Computed values

Task: estimate the GGA-PBE result for Eu₅As₂Te [I4/mcm].
Answer: enthalpy of formation -1.2 eV per atom

Q: What does r²SCAN give for Os₂Rh₂Ir [R3̄m]?
A: The enthalpy of formation is 0.1 eV per atom.

Task: estimate the r²SCAN result for Ga₄PbBi₅ [R3m].
Answer: enthalpy of formation 0.0 eV per atom

Task: estimate the r2SCAN+U result for Rb2NiO3 [C2/c].
Answer: enthalpy of formation -1.2 eV per atom

Task: estimate the r2SCAN+U result for SrCoO₂ [I4̄2d].
Answer: enthalpy of formation -2.1 eV per atom

Q: What does r2SCAN+rVV10 give for Hf(HPO3)2 [P-3]?
A: The enthalpy of formation is -2.4 eV per atom.

Task: estimate the r2SCAN+rVV10 result for Y₂Mn₃Cu [P6₃/mmc].
Answer: enthalpy of formation -0.1 eV per atom

Q: What does r²SCAN give for KSnAs [P6₃mc]?
A: The enthalpy of formation is -0.5 eV per atom.